Simulation summary

Q: What does r2SCAN+U give for the (110) surface of MnB4O7 (space group Cmcm) (ending in B over O)?
A: The unoccupied surface-state position below the conduction band edge is 1.22 eV and the scalar surface stress ½ Tr f (positive if tensile) is 2.0 N/m.

Q: What does r2SCAN+rVV10 with HSE06 band edges give for Te on Se's site in Cd4TeSe3 (space group P-43m) (in the growth that favours it most)?
A: The defect formation energy at mid-gap is 0.03 eV.

Task: estimate the r2SCAN with HSE06 band edges result for the V_Zr defect in tetragonal ZrSiO₄ (space group I4₁/amd).
Answer: transition level ε(3-/4-) measured from the VBM 2.40 eV and transition level ε(3-/4-) measured down from the CBM 4.05 eV

Q: What does r2SCAN give for the (001) surface of AgZn2AlS4 (space group I-42m) (ending in half a plane of Zn over 2 S, from the bulk band edges)?
A: The electron affinity is 3.49 eV.

Q: What does r2SCAN give for the (010) surface of orthorhombic Zr₂CuSi₄ (space group Cmcm) (Si termination above Zr)?
A: The displacement of surface silicon atoms away from the middle of the slab is -0.35 Å.

Q: What does r2SCAN give for the (001) surface of tetragonal MnCuAs (space group P4/nmm) (ending in Mn over As)?
A: The displacement of surface manganese atoms away from the middle of the slab is -0.24 Å.

Q: What does HSE06 give for the V_Hf-P_Si complex in hafnon (HfSiO₄) (remark: P_Si–v_Hf can rearrange into a lower defect)?
A: The binding energy Eb (neutral pair from neutral constituents, energy released on pairing) is 5.67 eV.

Q: What does HSE06 give for the V_Nb defect in monoclinic AlNbO₄?
A: The transition level ε(0/-) measured from the VBM is 1.88 eV, the transition level ε(0/-) measured down from the CBM is 3.24 eV, the transition level ε(-/2-) measured from the VBM is 2.92 eV and the transition level ε(-/2-) measured down from the CBM is 2.19 eV.

Q: What does r2SCAN give for the (10-11) surface of rhombohedral AgZnAl₂ (space group R-3m) (a half-occupied layer of Zn termination above Al)?
A: The displacement of surface zinc atoms away from the middle of the slab is -0.43 Å.

Task: estimate the r2SCAN+rVV10 result for the (001) surface of beta-TeO₂ (Te termination above 2 O, from the bulk band edges).
Answer: electron affinity 2.30 eV

Task: estimate the r2SCAN result for the (010) surface of thortveitite (Sc₂Si₂O₇) (space group C2/m) (Sc termination above 2 O, from the bulk band edges).
Answer: ionization energy 6.57 eV

Q: What does r2SCAN+rVV10 with HSE06 band edges give for the V_S defect in rhombohedral Bi₂Se₂S (space group R3m) (in the growth that favours it most) (remark: further charges may be stable)?
A: The formation energy at the VBM for charge state +2 is -0.85 eV, the formation energy at the VBM for charge state +1 is 0.15 eV and the formation energy at the VBM for charge state 0 is 0.94 eV.